First-principles data

1. SiO2 (amorphous, low density), one Kr atom, at one cell's bottleneck, in a ring of 9 Si and 9 O atoms, centred 2.76 Å from the nearest atom of the undisturbed glass, closest contact Kr to O 2.98 Å, at the transition state: r²SCAN+rVV10 (remark: the glass is a bond-switching model) highest harmonic frequency of the guest (host atoms fixed) 110 cm-1, 2nd largest harmonic wavenumber of the guest species with the host immobilized 60 cm-1
2. amorphous hydrogenated silicon with 10 at.% hydrogen content (simulated as H12Si108), one CH4 molecule, at one cell's bottleneck, in a ring of 11 Si atoms, centred 0.84 Å from the nearest atom of the undisturbed glass, closest contact H to H 1.86 Å, at the transition state: r²SCAN+rVV10 (remark: a learned potential made the glass) harmonic vibrational frequency of the guest's 7th highest mode with the glass atoms frozen 1310 cm-1, harmonic vibrational frequency of the guest's 8th highest mode with the glass atoms frozen 1290 cm-1, harmonic vibrational frequency of the guest's 9th highest mode with the glass atoms frozen 1260 cm-1, harmonic vibrational frequency of the guest's 10th highest mode with the glass atoms frozen 520 cm-1, harmonic vibrational frequency of the guest's 11th highest mode with the glass atoms frozen 450 cm-1, harmonic vibrational frequency of the guest's 12th highest mode with the glass atoms frozen 360 cm-1
3. Si32P4O74 model of phosphosilicate glass with one phosphorus atom per eight silicon atoms, one Ar atom, at one cell's lowest site, centred 3.31 Å from the nearest atom of the undisturbed glass, closest contact Ar to O 3.32 Å, at rest: r²SCAN+rVV10 (remark: the glass is a bond-switching model) highest harmonic frequency of the guest (host atoms fixed) 60 cm-1, 2nd largest harmonic wavenumber of the guest species with the host immobilized 30 cm-1, 3rd highest harmonic normal-mode frequency of the gas species with the glass network fixed 20 cm-1
4. organosilicate glass (SiCOH) with one methyl group to three Si (modelled as Si30C10O55H30), one HCl molecule, at one cell's bottleneck, centred 1.02 Å from the nearest atom of the undisturbed glass, closest contact H to O 1.89 Å, at the transition state: r²SCAN+rVV10 (remark: the glass is a bond-switching model) highest harmonic frequency of the guest (host atoms fixed) 2690 cm-1, 2nd largest harmonic wavenumber of the guest species with the host immobilized 570 cm-1, 3rd highest harmonic normal-mode frequency of the gas species with the glass network fixed 380 cm-1, harmonic vibrational frequency of the guest's 4th highest mode with the glass atoms frozen 160 cm-1, harmonic vibrational frequency of the guest's 5th highest mode with the glass atoms frozen 130 cm-1
5. Si44N62H26 model of a-SiN:H with 20% hydrogen content, one HF molecule, at one cell's lowest site, centred 2 Å from the nearest atom of the undisturbed glass, closest contact H to N 1.57 Å, at rest: r²SCAN+rVV10 (remark: the glass is a bond-switching model; for the intact gas, which may also react with the glass) highest harmonic frequency of the guest (host atoms fixed) 2600 cm-1, 2nd largest harmonic wavenumber of the guest species with the host immobilized 1030 cm-1, 3rd highest harmonic normal-mode frequency of the gas species with the glass network fixed 970 cm-1, harmonic vibrational frequency of the guest's 4th highest mode with the glass atoms frozen 250 cm-1, harmonic vibrational frequency of the guest's 5th highest mode with the glass atoms frozen 170 cm-1, harmonic vibrational frequency of the guest's 6th highest mode with the glass atoms frozen 90 cm-1
6. AlN glass, one H2 molecule, at one cell's lowest site, centred 1.98 Å from the nearest atom of the undisturbed glass, closest contact H to Al 1.95 Å, at rest: r²SCAN+rVV10 (remark: a learned potential made the glass; for the intact gas, which may also react with the glass) highest harmonic frequency of the guest (host atoms fixed) 4010 cm-1, 2nd largest harmonic wavenumber of the guest species with the host immobilized 1020 cm-1, 3rd highest harmonic normal-mode frequency of the gas species with the glass network fixed 750 cm-1, harmonic vibrational frequency of the guest's 4th highest mode with the glass atoms frozen 550 cm-1, harmonic vibrational frequency of the guest's 5th highest mode with the glass atoms frozen 530 cm-1, harmonic vibrational frequency of the guest's 6th highest mode with the glass atoms frozen 350 cm-1
7. Si4O5N2 glass, one Cl2 molecule, at one cell's bottleneck, in a ring of 6 Si, 1 N and 5 O atoms, centred 1.95 Å from the nearest atom of the undisturbed glass, closest contact Cl to O 2.65 Å, at the transition state: r²SCAN+rVV10 (remark: a learned potential made the glass; for the intact gas, which may also react with the glass) highest harmonic frequency of the guest (host atoms fixed) 500 cm-1, 2nd largest harmonic wavenumber of the guest species with the host immobilized 280 cm-1, 3rd highest harmonic normal-mode frequency of the gas species with the glass network fixed 240 cm-1, harmonic vibrational frequency of the guest's 4th highest mode with the glass atoms frozen 230 cm-1, harmonic vibrational frequency of the guest's 5th highest mode with the glass atoms frozen 170 cm-1
8. amorphous carbon hydrogenated to 36 at.% H (model composition C96H54), one triplet O2 molecule, at one cell's bottleneck, in a ring of 17 C atoms, centred 1.63 Å from the nearest atom of the undisturbed glass, closest contact O to H 1.96 Å, at the transition state: r²SCAN+rVV10 (remark: the glass is a bond-switching model; the search can miss sites where the gas takes an electron or reacts; a lower path may be missing) highest harmonic frequency of the guest (host atoms fixed) 1380 cm-1, 2nd largest harmonic wavenumber of the guest species with the host immobilized 330 cm-1, 3rd highest harmonic normal-mode frequency of the gas species with the glass network fixed 270 cm-1, harmonic vibrational frequency of the guest's 4th highest mode with the glass atoms frozen 220 cm-1, harmonic vibrational frequency of the guest's 5th highest mode with the glass atoms frozen 200 cm-1